DFT results

According to LDA, FeSc₃N [Pm3̄m] (remark: doubtful) has a net spin moment of 0.16 μ_B/atom.

At the HSE06 level, Ba2V2Se2OF2 [I4/mmm] (+1.5% uniaxial strain along [100]) (remark: not the ground state) shows a net spin moment of 0.67 μ_B/atom.

At the GGA-PBEsol level, Sc₂CrAuC [P4/mmm] (under 4 GPa) shows a net spin moment of 0.31 μ_B/atom.

At the r2SCAN+rVV10 level, cubic antiperovskite Fe₃ZnC shows a net spin moment of 1.38 μ_B/atom.

According to vdW-DF2, CuAlF₅ [Immm] has a net spin moment of 0.14 μ_B/atom.

At the rVV10 level, CrGa₂Se₄ [P3̄m1] shows a net spin moment of 0.51 μ_B/atom.

According to LDA, Fe₃Co₄Ge [P4/mmm] has a net spin moment of 1.78 μ_B/atom.

At the LAK level, L12 CrNi₃ [Pm3̄m] (+2% uniaxial deformation along [001]) shows a net spin moment of 1.09 μ_B/atom.

At the GGA-PBEsol level, BaInFeF₆ [P3m1] shows a net spin moment of 0.56 μ_B/atom.

At the SCAN+rVV10 level, Ba₂SrRuS₆ [R3̄] (remark: not the ground state) shows a net spin moment of 0.40 μ_B/atom.

According to LDA, VPt2S6 [C2/m] (on the lattice of SnPt2S6) has a net spin moment of 0.11 μ_B/atom.

At the r2SCAN+SOC level, MgVCl₆ [R3̄] shows a net spin moment of 0.12 μ_B/atom.

According to r²SCAN, beta-Co₂As₂O₇ [C2/m] has a net spin moment of 0.55 μ_B/atom.

At the PBEsol+SOC level, Nd2BiO2 [I4/mmm] shows a net spin moment of 1.20 μ_B/atom.

According to GGA-PBEsol, Co₅Li [P4/mmm] has a net spin moment of 1.30 μ_B/atom.

At the HSE06+D3 level, CdI2-type VI₂ [P3̄m1] (-1.5% uniaxial deformation along [11̄00]) shows a net spin moment of 1.00 μ_B/atom.

According to r2SCAN+rVV10, InFeF₆ [P1̄] (-1% uniaxial deformation along [112̄0]) has a net spin moment of 0.00 μ_B/atom.

At the CAM-B3LYP level, Tl₂MnSnSe₄ [I4̄2m] shows a net spin moment of 0.00 μ_B/atom.

According to TPSS, Co₂Pt₂IrAl [P4mm] has a net spin moment of 0.64 μ_B/atom.

At the LDA level, CeAu2In [Fm-3m] shows a net spin moment of 0.08 μ_B/atom.

At the r²SCAN level, Ba₂RuZnO₆ [Fm3̄m] (+1% uniaxial deformation along [111]) (remark: not the ground state) shows a net spin moment of 0.20 μ_B/atom.

At the BEEF-vdW level, VCrSe₄ [P2/m] shows a net spin moment of 0.53 μ_B/atom.

At the HSE06 level, EuNiZnAl₂ [Fmm2] shows a net spin moment of 1.45 μ_B/atom.

According to PBEsol+SOC, Mg₂MnRuAl₂ [Cmmm] has a net spin moment of 0.44 μ_B/atom.

According to SCAN+rVV10, MnSnF6 [P-1] (on the lattice of CuSnF6) has a net spin moment of 0.62 μ_B/atom.

According to GGA-PBEsol, Ba2VS2Se2 [I4/mmm] (on the lattice of Ba2TaS2Se2) has a net spin moment of 0.13 μ_B/atom.

At the revPBE0 level, KScMnCl₆ [P312] shows a net spin moment of 0.56 μ_B/atom.

According to AM05, IrPdO₄ [Cmmm] ((001) in-plane biaxial strain of +0.75%) has a net spin moment of 0.00 μ_B/atom.

At the r²SCAN level, LaTi₂SnC [P4/mmm] shows a net spin moment of 0.52 μ_B/atom.

At the r2SCAN+SOC level, L12 FePt₃ [Pm3̄m] (remark: not the ground state) shows a net spin moment of 1.15 μ_B/atom. Experimentally, FePt3 (disordered, Fm-3m) has a saturation moment per atom of 1 μB (disordered by plastic deformation, 24.9 at.% Fe).

According to HSE06, Mn3PdC [Pm-3m] (remark: not the ground state) has a net spin moment of 2.49 μ_B/atom.

According to optB88-vdW, MnS₂ [R3̄m] (ε_biax = +3.6% in the (0001) plane, all other strains zero) has a net spin moment of 1.00 μ_B/atom.